Simulation summary

crystal & space group & system & method & lowest plasmon energy ħω_p (highest-conductivity or averaged polarization) [eV] \\
\hline
PdZn2Al & F-43m, #216 & wavelength: 633, thickness: 10 & PBEsol, for the best-conducting or the mean polarisation & 13.49 \\
ZnBN & P-3m1 & - & r2SCAN+rVV10, for the best-conducting or the mean polarisation & 1.69 \\